We ran r2SCAN+rVV10 on rock salt-type AlN:In,Lu (8.33% In, 8.33% Lu, relative to all cations) (zero stress, one Al40In4Lu4N48 special quasirandom structure (SQS)) and found that its effective coordination number of N is 5.7 and its mean bond length of N is 2.069 Å. We ran r2SCAN on HSE06 geometries on v(O)-v(O) in rutile germanium oxide (P42/mnm, tetragonal) (charge +1, spin 1/2, about C2h symmetry, nucleus: O with 3 Ge at 1.85 to 1.95 Å, 3.42 Å from the atom with the most spin, mean of 4 alike) and found that its quadrupole coupling eQVzz/h of ¹⁷O is 7.26 MHz and its net spin on the atom (in its Voronoi cell) is 0.003 electrons. We ran r2SCAN meta-GGA on the Pd(Sn) defect in rutile stannic oxide (P42/mnm, tetragonal) (overall spin moment 0 μB when the defect charge is 0, 1 μB when it is -1) (remark: one charge would lose its carrier to a band; this method missed its lab check) and found that its transition level above valence band (0/-1) is 2.16 eV and its transition level below conduction band (0/-1) is -0.38 eV. When an N atom (bonded to N and C, and to Hf of the surface) of intact adsorbed benzotriazole on fluorinated monoclinic HfO2(-111), with 18.3 F per nm² (coverage 0.76 per nm²) is calculated with HSE06 ΔSCF on r2SCAN+rVV10 geometries (remark: not checked against measurements; the surface is metastable, as it has a lower form; a bond of the surface opens), the core-level N 1s binding-energy shift (relative to N bonded to N and C in gaseous benzotriazole) is 2.01 eV. We ran LC-ωPBE-D3(BJ)/SMD//B3LYP-D4 with no outer waters on the aqueous equilibrium [Zr(OH)4(H2O)2] + C3H7NO2 ⇌ [Zr(C3H7NO2)(OH)4(H2O)] + H2O (ligand, in any protonation state: β-alaninate) (remark: not checked against measurements, and ωB97M-V/SMD's mean absolute error on binding constants is 9.3 log units) and found that its log10 of the equilibrium constant at 25 °C is 3.3. When Cu on Zn's site next to N on O's site in wurtzite ZnO (P63mc) (charge +3, spin 1/2, about Cs symmetry, nucleus: N with 1 O at 1.25 Å and 1 Cu at 1.88 Å, part of the defect and with the most spin) is calculated with DD-PBE0 on HSE06 geometries (remark: may be spin-contaminated), the isotropic ¹⁴N hyperfine coupling a is 15.3 MHz, the axial ¹⁴N hyperfine coupling b (A∥ = a + 2b) is -31.4 MHz, the quadrupole coupling eQVzz/h of ¹⁴N is -2.71 MHz and the net spin on the atom (in its Voronoi cell) is 1.041 electrons. When the splitting of surface-bound OH into hydrogen and oxygen adatoms on the (211) face of rhodium precovered with 7.5 carbon atoms per square nanometer (lateral cell area: 1.07 nm²) is calculated with rev-vdW-DF2 (remark: not checked against measurements; the surface itself rearranges; the search may have missed a lower arrangement of the layer; may include a further rebuilding of the surface), the reaction energy (each species adsorbed separately) is 0.09 eV. When an O atom (bonded to 1 In and 3 Zn; 3.78 Å from the defect) at two interstitial H from a split H2 (charge 0; as one H on metal and a hydroxyl; the metals nearest to either H are Zn at 1.7 Å, In at 2.1 Å, Zn at 2.5 Å, Zn at 2.5 Å and In at 2.7 Å) in amorphous InGaZnO4 quenched at 270 K/ps is calculated with HSE06 on r2SCAN geometries (remark: such values missed their lab check; a learned potential made the glass), the quadrupole coupling C_Q of ¹⁷O is 2.76 MHz. We ran HSE06 hybrid DFT on a V_O–N pair near the orthorhombic Hf0.5Zr0.5O2(100)/amorphous SiO2 heterointerface (0.3 Å deep in the o-phase Hf0.5Zr0.5O2, relative to interface 1) (remark: one site in one model; a metastable level; the passivant doesn't stay bonded at the defect; includes a wider rearrangement of the stack; this method missed its lab check) and found that its transition level above valence band of orthorhombic Hf0.5Zr0.5O2 (+4/+3) is 1.49 eV. When an N atom (in a molecule with no bond to the surface; bonded to 2 C and Hf; accepting an H bond from N; one of 4 alike) of intact adsorbed Hf(NEtMe)4 on (0001) surface of β-Si3N4 with NH2 and NH coverages of 6.0 and 6.0 nm⁻² (adsorbate coverage of 0.67 per nm²) is calculated with HSE06 ΔSCF on r2SCAN+rVV10 geometries (remark: its lab check passed, but had no case like this), the core-level N 1s binding energy (from the vacuum level of the adsorbate-free surface, calibrated to one measured line) is 402.14 eV and the core-level N 1s binding-energy shift (relative to the substrate's own line) is 1.70 eV. When AlSb (F-43m) with Be on 3.12% of the Al sites (5.4×10²⁰ cm⁻³) (periodic array of neutral dopants, at the undoped r2SCAN+rVV10 lattice) is calculated with r2SCAN meta-GGA (remark: the same calculation in HSE06 missed its lab check), the change from spin-orbit coupling in the optical effective mass (undoped host with as many holes in rigid bands) is 23 %. We ran r2SCAN with half a core hole on an O atom (neighbours Ga at 1.81 Å (which has 4 O), Ga at 1.84 Å (5 O), Zn at 2.06 Å (4 O); 3.53 Å from the defect) at an O vacancy (charge 0; the missing O was bonded to 2 Ga and 1 Zn; nearest metals Ga at 1.4 Å, Ga at 1.6 Å, Zn at 2.4 Å, Ga at 3.1 Å and Ga at 3.3 Å) in gallium zinc oxide (amorphous, 2 Ga per 1 Zn) (remark: such values missed their lab check; a learned potential made the glass) and found that its shift of the onset of the O K-edge absorption (relative to the same atom without the defect) is -0.42 eV and its shift of the centroid of the O K-edge absorption (relative to the same atom without the defect) is 0.30 eV. We ran r2SCAN meta-GGA on Si at the fcc Cu Σ27 (115) symmetric tilt boundary about [1-10] (boundary loaded with 1.0 solute atoms per nm²) (remark: this method missed its lab check; may depend on the cell's size) and found that its segregation energy from its most stable site in bulk Cu (negative if bound) (most stable site) is -0.13 eV. When subsurface interstitial N under the Si-terminated C49-TiSi2(021) surface (axes a < c < b, the most weakly bound atom of an adsorbed layer of 4.9 N atoms/nm² (4 per cell), with the others left on the surface, most stable site up to 2.37 Å deep) is calculated with rev-vdW-DF2 (remark: the real surface would probably be partly covered by its own adatoms), the vibrational frequency of N in the fixed host (lowest of three modes) is 345 cm⁻¹, the vibrational frequency of N in the fixed host (middle of three modes) is 380 cm⁻¹ and the vibrational frequency of N in the fixed host (highest of three modes) is 627 cm⁻¹. When an ordinary Si-Si bond with one extra N, near the interface of Si4O5N2 with Si(001) (at a depth of 1.0 Å in the Si from interface 1) is calculated with HSE06 hybrid DFT (remark: one site in one model; this method missed its lab check), the isotropic N-14 hyperfine coupling of the atom with the most spin (charge state 0) is 12.8 MHz. We ran HISS on an O vacancy near the interface of orthorhombic HfO2(100) on amorphous SiO2 (0.3 Å into the orthorhombic HfO2 from interface 2, at a site bonded to 2 Hf + 1 Si) (remark: one site in one model; a metastable level in HSE06; the defect moves or rebonds away from this site; a nearby site is lower; a lower state of another sort isn't counted; not converged with the cell's size; the same calculation in HSE06 missed its lab check) and found that its transition level above valence band of orthorhombic HfO2 (+2/+1) is 5.82 eV. We ran r2SCAN meta-GGA on Ga-site-doped InGaZnO4 (R3m, Si/(Si + Ga) = 4 at.%, N_Si = 4.9×10²⁰ cm⁻³) (periodically doped crystal, Ga and Zn segregated by layer, neutral dopants, cell held at the pristine r2SCAN size and shape, no spin-orbit interaction) (remark: the same calculation in HSE06 missed its lab check) and found that its Fermi level above the valence band edge is 2.527 eV, its rise of the absorption edge is 0.785 eV, its optical effective mass of the electrons is 0.354 m_e and its unscreened plasma energy is 1.38 eV. When the band of the O-H stretch of weakly hydrogen-bonded OH bonded to two Al (one mode per cell) at the reacting site after the step O-H* + SiPh(OMe)3 → O-SiPh(OMe)2* + MeOH on hydroxyl-terminated α-Al2O3(0001) (15.3 μ-OH/nm²) (A_cell = 1.4 nm²) is calculated with r2SCAN+rVV10 (remark: such values missed their lab check in r2SCAN+rVV10; the product may have lower forms; rough for a hydrogen-bonded group), the anharmonic wavenumber (Morse estimate) is 3597 cm-1. When an O atom (bonded to 1 In and 2 Ga at 1.82 to 2.09 Å) in indium gallium oxide (amorphous, 1 In per 5 Ga) (defect-free, melt-quenched sample 6) is calculated with r2SCAN meta-GGA (remark: such values missed their lab check; a learned potential made the glass), the quadrupole coupling C_Q of ¹⁷O is 5.99 MHz and the field-gradient asymmetry η is 0.38. When Ga(Hf)-v(O) in HfZrO4 (hafnium zirconate) (Pc, monoclinic) (at an O site coordinated by 2 Hf and 1 Zr (mean distance 2.11 Å), magnetic moment 1 μB in charge state 0 and 0 μB in charge state -1) is calculated with HSE06 + one-dimensional multiphonon theory (remark: one charge is never the lowest (negative U); one vibration describes it poorly; the host also self-traps holes; other routes probably dominate; such values missed their lab check badly, and real capture can be far faster), the direct multiphonon capture cross-section at 300 K (hole capture at charge -1) is 3.2e-22 cm², the direct multiphonon capture cross-section at 150 K (hole capture at charge -1) is 3.9e-23 cm², the direct multiphonon capture cross-section at 450 K (hole capture at charge -1) is 2.5e-21 cm², the direct multiphonon capture coefficient at 300 K (hole capture at charge -1) is 2.4e-15 cm³/s and the activation energy of the capture cross-section near 300 K (hole capture at charge -1) is 0.11 eV. We ran r2SCAN on r2SCAN+rVV10 geometries on a Sn atom (bonded to 3 N, and to As of the surface) of intact adsorbed Sn(NMe2)4 on clean (110)-oriented GaAs surface (adsorbate coverage of 0.74 per nm²) (remark: partly dissociated, with a bond stretched by over 18%) and found that its Bader charge of Sn (ground state) is 1.79 e, its Bader charge of Sn (with the core hole, counting its charge) is 1.86 e and its adsorbate's gain of Bader electrons with the core hole (which overstates the charge transfer) is 0.49. We ran r2SCAN+rVV10 on Sb on Bi's site in free-standing monolayer BiOCl (remark: such values missed their lab check) and found that its transition level above valence band (0/-2) is 3.82 eV, its transition level below conduction band (0/-2) is -0.63 eV, its transition level relative to the vacuum level (0/-2) is -3.89 eV, its transition level above valence band (+2/0) is 0.61 eV, its transition level below conduction band (+2/0) is 2.58 eV and its transition level relative to the vacuum level (+2/0) is -7.10 eV. When an O atom (bonded to 1 Ga and 3 Zn at 1.91 to 2.02 Å) in gallium zinc oxide (amorphous, 1 Ga per 1 Zn) (defect-free, melt-quenched sample 8) is calculated with HSE06 on r2SCAN geometries (remark: such values missed their lab check; a learned potential made the glass), the quadrupole coupling C_Q of ¹⁷O is -2.62 MHz. When a single Pt adatom on monolayer 1T-ZrS2 is calculated with rev-vdW-DF2 (remark: the same calculation in r2SCAN+rVV10 missed its lab check on metal adatoms), the adsorption energy from the free atom (negative if bound) is -4.950 eV. We ran PW6B95-D3(BJ)//ωB97X-D3(BJ) on the gas-phase protolysis WO(CH3O)2Cl2 + CH3OH → WO(CH3O)3Cl + HCl (remark: the same calculation in ωB97M-V missed its lab check on transition metals' reaction enthalpies) and found that its reaction enthalpy at 298 K is 10.2 kJ/mol. When v(Si)-F(i) in 4H-carborundum (4H structure, net charge -1, Cs-symmetric geometry) is calculated with PBEsol at r2SCAN's lattice (remark: the ground state's spin is unsure), the bond length F-C (at the defect) is 1.436 Å. When Al(Si)-Zr(Si) in quartz (silicon dioxide) (P3221, trigonal) (charge 0, spin 1/2, about C1 symmetry, nucleus: Si with 4 O at 1.60 to 1.62 Å, 4.78 Å from the atom with the most spin) is calculated with r2SCAN on HSE06 geometries (remark: HSE06, which gave the structure, may spread the hole too far), the net spin on the atom (in its Voronoi cell) is 0.000 electrons. We ran r2SCAN meta-GGA on yttrium diffusing by the vacancy mechanism in cubic RuAl (ruthenium monoaluminide) (Pm-3m, cubic) (substitutional on the Al site, paired with V_Al) (remark: a structure wasn't relaxed in its final electronic state) and found that its Bader charge of Y (at the transition state) is 1.46 e, its magnetic moment of Y (at the transition state) is 0 μB, its relaxation volume (at the transition state) is 14.0 Å³, its shortest Y-Ru distance (at the transition state) is 2.68 Å and its shortest Y-Al distance (at the transition state) is 3.01 Å. We ran r2SCAN meta-GGA on an O atom (bonded to 3 Ga; 3.00 Å from the defect) at an O vacancy holding one H (charge +1; as H on metal; the missing O was bonded to 2 Ga and 1 Zn; nearest metals Ga at 1.8 Å, Ga at 1.9 Å, Zn at 2.2 Å, Ga at 2.9 Å and Zn at 3.4 Å) in amorphous In-Ga-Zn-O (In:Ga:Zn = 1:3:2) (remark: such values missed their lab check; a learned potential made the glass) and found that its quadrupole coupling C_Q of ¹⁷O is 5.90 MHz and its field-gradient asymmetry η is 0.38. When ZrCp(NMe2)3 adsorbed on fluorinated bixbyite Y2O3(111), with 3.1 bridging F per nm² (coverage 0.52 per nm², intact) is calculated with r2SCAN+rVV10, the shortest bond from adsorbate N to surface Y is 2.56 Å, the shortest bond from adsorbate Zr to surface O is 2.17 Å, the largest change in Zr-N bond length on adsorption is 0.179 Å, the largest change in Zr-C bond length on adsorption is 0.131 Å and the largest change in C-C bond length on adsorption is -0.018 Å. We ran LAK on r2SCAN geometries on a Zn atom (bonded to 4 O; 3.74 Å from the defect) at an O vacancy (charge +2; the missing O was bonded to 4 Zn; nearest metals Zn at 2.1 Å, Zn at 2.4 Å, Zn at 2.5 Å, Zn at 2.5 Å and Zn at 3.0 Å) in gallium zinc oxide (amorphous, 1 Ga per 5 Zn) (remark: such values missed their lab check; a learned potential made the glass) and found that its quadrupole coupling C_Q of ⁶⁷Zn is 33.8 MHz. When SiCl4 adsorbed on Si-terminated MnP-type RhSi(011) (axes b < a < c) precovered with 20.2 Rh per nm² (1.58 nm² cell) is calculated with optB88-vdW//rev-vdW-DF2 (remark: the same calculation in rev-vdW-DF2 missed its lab check on clean surfaces), the adsorption energy (negative if bound) is -0.89 eV.